Simulation summary

Na2MgZnSbAs [#25] by HSE06 (remark: doubtful: the cell and its end members may not have kept one structure) -> energy of mixing from Na2MgZnAs2 and Na2MgZnSb2 in the P-4m2 structure 13.26 meV/atom